Simulation summary

The reaction AlMe2(OiPr) → AlMe(OiPr)* + Me* (AlMe2(OiPr) = isopropoxodimethylaluminium) on bare (100) face of TiN (1.16 nm² cell, gas at 10 Pa) was studied in transition-state theory on optB88-vdW//r2SCAN+rVV10 (remark: r2SCAN+rVV10 missed its lab check on sticking probabilities; the product can fall back, so it assumes a further step that takes 1 s; with estimated vibrations), where its log10 of the net rate per site in s⁻¹, ignoring competing reactions (150 °C) equals -15.9, its log10 of the net rate per site in s⁻¹, ignoring competing reactions (250 °C) equals -13.0, its log10 of the net rate per site in s⁻¹, ignoring competing reactions (350 °C) equals -11.0 and its log10 of the net rate per site in s⁻¹, ignoring competing reactions (450 °C) equals -9.6. Within transition-state theory on ωB97M-V//r2SCAN+rVV10, the reaction OH* + APTES → C9H22NO3Si* + H2O (APTES = (3-aminopropyl)triethoxysilane) on methylated amorphous SiO2 with 2.8 × 10¹⁴ Si-CH3/cm² and 1.4 × 10¹⁴ OH/cm² (SiOCH model) (1.45 nm² cell, gas at 10 Pa) (remark: r2SCAN+rVV10 missed its lab check on sticking probabilities; one patch of a glass that a learned potential made; the slab may have a lower form; with estimated vibrations) is found to have a log10 of the net rate per site in s⁻¹, ignoring competing reactions (150 °C) of -9.6, a log10 of the net rate per site in s⁻¹, ignoring competing reactions (250 °C) of -8.8, a log10 of the net rate per site in s⁻¹, ignoring competing reactions (350 °C) of -8.3 and a log10 of the net rate per site in s⁻¹, ignoring competing reactions (450 °C) of -7.9. The reaction C5H7O2* + H2 → Hacac + H* at a full inhibitor layer of acetylacetone (enol) (bound by Hacac + OH* → C5H7O2* + H2O; 3.3 per nm²) on amorphous HfO2 surface with an OH density of 6.7 nm⁻² (1.19 nm² cell, gas at 10 Pa) was studied in transition-state theory on ωB97M-V//r2SCAN+rVV10 (remark: r2SCAN+rVV10 missed its lab check on layers' densities and losses; a lower path may exist; no saddle was found; one patch of a glass that a learned potential made; the loss may only thin the layer), where its log10 of the net rate per site in s⁻¹, ignoring competing reactions (150 °C) equals -23.0, its log10 of the net rate per site in s⁻¹, ignoring competing reactions (250 °C) equals -16.9, its log10 of the net rate per site in s⁻¹, ignoring competing reactions (350 °C) equals -12.8 and its log10 of the net rate per site in s⁻¹, ignoring competing reactions (450 °C) equals -9.9. Within transition-state theory on rev-vdW-DF2//r2SCAN+rVV10, the reaction O-H* + HfCl4 → O-HfCl3* + HCl on β-Si3N4(0001) with 6.0 OH and 6.0 NH per nm² (1.50 nm² cell, gas at 10 Pa) (remark: this method missed its lab check on sticking probabilities; a lower path may exist; includes a surface proton's move; the slab has a lower form) is found to have a log10 of the net rate per site in s⁻¹, ignoring competing reactions (150 °C) of -5.7, a log10 of the net rate per site in s⁻¹, ignoring competing reactions (250 °C) of -4.3, a log10 of the net rate per site in s⁻¹, ignoring competing reactions (350 °C) of -3.8 and a log10 of the net rate per site in s⁻¹, ignoring competing reactions (450 °C) of -3.4. The reaction OH* + OctPO3H2 → C8H18O3P* + H2O (OctPO3H2 = octylphosphonic acid) on amorphous Al2O3 surface with an OH density of 7.2 nm⁻² (2.22 nm² cell, gas at 10 Pa) was studied in transition-state theory on optB88-vdW//r2SCAN+rVV10 (remark: r2SCAN+rVV10 missed its lab check on sticking probabilities; includes a surface proton's move; no saddle was found; one patch of a glass that a learned potential made; other bonds change too; the path is probably at a poor site; the slab has a lower form; with estimated vibrations), where its log10 of the net rate per site in s⁻¹, ignoring competing reactions (150 °C) equals -3.0, its log10 of the net rate per site in s⁻¹, ignoring competing reactions (250 °C) equals 0.7, its log10 of the net rate per site in s⁻¹, ignoring competing reactions (350 °C) equals 2.9 and its log10 of the net rate per site in s⁻¹, ignoring competing reactions (450 °C) equals 4.0. Within transition-state theory on rev-vdW-DF2//r2SCAN+rVV10, the reaction Hf(NMe2)4 → Hf(NMe2)3* + NMe2* (Hf(NMe2)4 = tetrakis(dimethylamido)hafnium) at a full inhibitor layer of butanoic acid (bound by nPrCOOH → C4H7O2* + ½ H2; 6.3 per nm²) on bare Ru(0001) (1.57 nm² cell, gas at 10 Pa) (remark: not checked against measurements; a structure isn't fully relaxed; a surface atom is drawn up, over an unknown barrier; from a constrained structure, not a true saddle; the final products' energy is unknown; the inhibitors move aside, over an unknown barrier; with estimated vibrations) is found to have a log10 of the net rate per site in s⁻¹, ignoring competing reactions (150 °C) of -87.1, a log10 of the net rate per site in s⁻¹, ignoring competing reactions (250 °C) of -71.8 and a log10 of the net rate per site in s⁻¹, ignoring competing reactions (350 °C) of -61.3. The reaction SiH3(NiPr2) → SiH2(NiPr2)* + H* (SiH3(NiPr2) = (diisopropylamino)silane) at a full inhibitor layer of (dimethylamino)trimethylsilane (bound by SiMe3(NMe2) → SiC5H14N* + ½ H2; 2.0 per nm²) on bare tungsten(110) (1.48 nm² cell, gas at 10 Pa) was studied in transition-state theory on optB88-vdW//r2SCAN+rVV10 (remark: not checked against measurements; an unconfirmed saddle; other bonds change too; the inhibitors move aside, over an unknown barrier; with estimated vibrations), where its log10 of the net rate per site in s⁻¹, ignoring competing reactions (150 °C) equals 4.3, its log10 of the net rate per site in s⁻¹, ignoring competing reactions (250 °C) equals 4.3 and its log10 of the net rate per site in s⁻¹, ignoring competing reactions (350 °C) equals 4.3. The reaction [C2H2N3]* + HfCl4 → Cl* + [C2H2N3]HfCl3* at a full inhibitor layer of 1,2,4-triazole (bound by triazole → C2H2N3* + ½ H2; 5.4 per nm²) on bare copper(111) (1.48 nm² cell, gas at 10 Pa) was studied in transition-state theory on r2SCAN+rVV10 (remark: not checked against measurements; from a constrained structure, not a true saddle; the product can fall back, so it assumes a further step that takes 1 s; the top may be a constrained point on the way into the layer; with estimated vibrations), where its log10 of the net rate per site in s⁻¹, ignoring competing reactions (150 °C) equals -6.5, its log10 of the net rate per site in s⁻¹, ignoring competing reactions (250 °C) equals -5.1 and its log10 of the net rate per site in s⁻¹, ignoring competing reactions (350 °C) equals -4.3. The reaction MoCl5 → MoCl5* (between the inhibitors) at a full inhibitor layer of butylamine (bound by BuNH2 → C4H10N* + ½ H2; 5.9 per nm²), less one molecule per cell, on bare molybdenum(110) (1.54 nm² cell, gas at 10 Pa) was studied in transition-state theory on r2SCAN+rVV10 (remark: not checked against measurements; from a constrained structure, not a true saddle; the adsorbed precursor is ionized, so this holds only at about one per cell; the top may be a constrained point on the way into the layer; with estimated vibrations), where its log10 of the net rate per site in s⁻¹, ignoring competing reactions (250 °C) equals 4.1, its log10 of the net rate per site in s⁻¹, ignoring competing reactions (400 °C) equals 4.1 and its log10 of the net rate per site in s⁻¹, ignoring competing reactions (550 °C) equals 4.0.